Simulation summary

1. gas-phase reaction AlH3(C2H4) → AlH3 + C2H4: PBE0-D3(BJ) Al-C distance to the leaving ligand in the reactant 2.501 Å, total Wiberg-Mayer bond order to the leaving ligand 0.36, Bader charge on the leaving ligand in the reactant -0.01 e, electronic dissociation energy to unrelaxed fragments 68 kJ/mol
2. gas-phase reaction AlH2Me → AlH2 + Me: PBE0-D3(BJ) Al-C distance to the leaving ligand in the reactant 1.949 Å, total Wiberg-Mayer bond order to the leaving ligand 0.86, relaxed force constant of the bond that breaks 232 N/m, Bader charge on the leaving ligand in the reactant -0.75 e, electronic dissociation energy to unrelaxed fragments 384 kJ/mol
3. gas-phase reaction AlMe2(NMe2) → AlMe(NMe2) + Me: PBE0-D3(BJ) Al-C distance to the leaving ligand in the reactant 1.956 Å, total Wiberg-Mayer bond order to the leaving ligand 0.83, relaxed force constant of the bond that breaks 228 N/m, Bader charge on the leaving ligand in the reactant -0.76 e, electronic dissociation energy to unrelaxed fragments 388 kJ/mol
4. gas-phase reaction AlCpMe2 → AlCpMe + Me: PBE0-D3(BJ) Al-C distance to the leaving ligand in the reactant 1.971 Å, total Wiberg-Mayer bond order to the leaving ligand 0.79, relaxed force constant of the bond that breaks 212 N/m, Bader charge on the leaving ligand in the reactant -0.76 e, electronic dissociation energy to unrelaxed fragments 368 kJ/mol
5. gas-phase reaction Al(CH2Ph)Cl2 → AlCl2 + CH2Ph: PBE0-D3(BJ) Al-C distance to the leaving ligand in the reactant 1.941 Å, total Wiberg-Mayer bond order to the leaving ligand 0.77, relaxed force constant of the bond that breaks 235 N/m, Bader charge on the leaving ligand in the reactant -0.70 e, electronic dissociation energy to unrelaxed fragments 336 kJ/mol